Computed values

| Compound | Space group | Case | Method | Remark | Result | expt. |
|---|---|---|---|---|---|---|
| clinosafflorite (cobalt diarsenide) | - | - | hybrid DFT (HSE06) | - | calculated band gap E_g 0.28 eV | band gap = 0.35 eV (thermal gap, approximate) |
| Cs2HfO3 | Cmc21 | - | DD-r2SCANH with spin-orbit coupling | - | calculated band gap E_g 6.19 eV | - |
| orthorhombic ordered MgTe0.25Se0.5S0.25 (110) | Pmn2_1 | - | DFT (r2SCAN) | - | surface energy σ 0.47 J m⁻² | - |
| monoclinic AlNbO4 | C2/m | - | G0W0 with spin-orbit coupling | - | calculated band gap E_g 5.44 eV | - |
| MnTiSe4 | P2/m | - | r2SCAN+U+rVV10 | - | shear modulus 17 GPa; tensile modulus 44 GPa | - |
| rhombohedral MgB9N | R-3m | Mn replacing B (Mn_B) | the study of a defect (r2SCAN, along one configuration coordinate) | - | full width at half-maximum (FWHM) of the defect-related PL band at 300 K 0.39 eV; Huang-Rhys factor of the defect 4.4 | - |
| trigonal ScTi2N3 | P-3m1 | - | DFT (r2SCAN) | - | area-weighted mean surface energy from the Wulff construction 1.458 J m⁻²; surface area fraction of the dominant form on the equilibrium crystal shape 100 %; flatness of the Wulff polyhedron 1; elongation of the crystal's equilibrium form 1; Wulff crystal sphericity 0.81; formation energy of a 5 nm nanoparticle -1.889 eV/atom | - |
| orthorhombic LaMnN2 | Pmmn | - | DFT (r2SCAN) | - | largest atomic magnetic moment 2.94 Bohr magnetons; net magnetization 0.00 T; E(lowest non-FM order) − E(FM) -193 meV per magnetic atom | - |
| cubic NbBO4 | F-43m | - | hybrid DFT (HSE06) | - | ΔE_f -2.58 eV/atom | - |
| ScFeGe | P-62m | - | DFT (r2SCAN) | - | ΔE_f -0.58 eV/atom | - |
| monoclinic Y5Ir2O12 (11-2) | C2/m | - | DFT (r2SCAN) | - | workfunction 4.57 eV | - |
| β′-AgZn (211) | Pm-3m | - | DFT (r2SCAN) | - | workfunction 4.25 eV | - |
| cubic V3Co20B6 (111) | Fm-3m | - | DFT (r2SCAN) | - | surface energy σ 2.63 J m⁻² | - |
| orthorhombic Cu3VTe2Se2 | Cmm2 | - | DFT (r2SCAN) | no self-trapped carrier was found | self-trapping energy of the electron polaron 0.00 eV | - |
| Cs4Au3 | I-43d | - | DFT (r2SCAN) | - | volume 45.1 Å3/atom | - |
| tetragonal CuCd2AlS4 | I-42m | - | hybrid DFT (HSE06) | - | calculated band gap E_g 2.31 eV | - |